{"compound": "cadmium beryllium selenide (Cd₃Be₂Se₅)", "space_group": "Imm2", "method": "DFT (r2SCAN)", "electron effective mass [m_e]": 0.16}
{"compound": "vacancy-ordered double perovskite Rb₂SeBr₆", "system": "+2.4% uniaxial deformation along [111]", "method": "DFT-PBEsol", "remark": "doubtful", "electron effective mass [m_e]": 0.35}
{"compound": "CsHAs2MoO9", "space_group": "P21/c", "method": "DFT (r2SCAN)", "remark": "doubtful: two programs disagree under PBEsol", "electron effective mass [m_e]": 3.12}
{"compound": "BaLuLiS₂Te", "space_group": "Cmcm", "method": "DFT (r2SCAN)", "electron effective mass [m_e]": 0.49}
{"compound": "Sn₂SeTe", "system": "two-dimensional crystal, ε_biax = +2% in plane", "method": "HSE12s", "electron effective mass [m_e]": 0.18}
{"compound": "Al₂SeSCl₂", "space_group": "Pm", "method": "DFT (LDA)", "electron effective mass [m_e]": 0.37}
{"compound": "barium zirconium nitride (BaZrN₂)", "space_group": "I4̄2d", "method": "hybrid DFT (HSE06)", "electron effective mass [m_e]": 0.39}
{"compound": "CTe₂", "space_group": "Pa3̄", "method": "SCAN+rVV10", "electron effective mass [m_e]": 1.97}
{"compound": "C₂₀H₁₀F₈O₄", "space_group": "P1̄", "method": "DFT (LDA)", "electron effective mass [m_e]": 3.97}
{"compound": "potassium selenide (K₂Se₅)", "space_group": "C2/m", "method": "WC", "remark": "doubtful: the gap is so narrow that the bands may be inverted", "electron effective mass [m_e]": 0.19}
{"compound": "C₁₀H₆S₂", "space_group": "P1̄", "system": "0.5 GPa", "method": "rVV10", "electron effective mass [m_e]": 1.40}
{"compound": "VS₂H", "space_group": "R3m", "system": "+1% uniaxial deformation along [11̄00]", "method": "DFT (LDA)", "remark": "doubtful", "electron effective mass [m_e]": 0.94}
{"compound": "zirconium tin sulfide (Zr₂SnS₆)", "space_group": "P3̄m1", "system": "-3.6% equibiaxial strain in (0001)", "method": "rev-vdW-DF2", "electron effective mass [m_e]": 0.43}
{"compound": "yttrium zirconium sulfide (Y₂Zr₂S₇)", "space_group": "C2/m", "method": "optPBE-vdW", "remark": "doubtful", "electron effective mass [m_e]": 1.49}
{"compound": "CO₂ phase III", "system": "4 GPa", "method": "r2SCAN+D3(BJ)", "electron effective mass [m_e]": 1.22}
{"compound": "PdS₂Br₆", "space_group": "P1̄", "method": "rev-vdW-DF2", "remark": "doubtful", "electron effective mass [m_e]": 1.50}
{"compound": "cesium indium antimonide (Cs₂InSb)", "space_group": "P2₁/m", "system": "-0.5% uniaxial deformation along [010]", "method": "DFT (r2SCAN)", "remark": "doubtful", "electron effective mass [m_e]": 1.02}
{"compound": "Rn", "space_group": "P63/mmc", "method": "HSE06+D3", "electron effective mass [m_e]": 0.37}
{"compound": "HfO3", "space_group": "Cmcm", "system": "+1% biaxial strain in the (010) plane", "method": "r2SCAN+D3(BJ)", "electron effective mass [m_e]": 0.99}
{"compound": "Ba2BiSb3S8", "space_group": "Cm", "method": "MS-PBEl", "electron effective mass [m_e]": 0.28}
{"compound": "C4H6N2S2Sn", "space_group": "Pmmn", "system": "at 1 GPa", "method": "r2SCAN+rVV10+SOC", "electron effective mass [m_e]": 1.00}
{"compound": "SnGeSc₄S₈", "space_group": "R3m", "system": "fixed SnGeSc₄Se₈ cell", "method": "DFT-PBEsol", "electron effective mass [m_e]": 1.05}
{"compound": "Ag3SO4F", "space_group": "P-43m", "method": "DFT (r2SCAN)", "electron effective mass [m_e]": 0.43}
{"compound": "yttrium scandium indium nitride (Y₃Sc₃In₂N₈)", "space_group": "P2/m", "method": "DFT (r2SCAN)", "electron effective mass [m_e]": 0.33}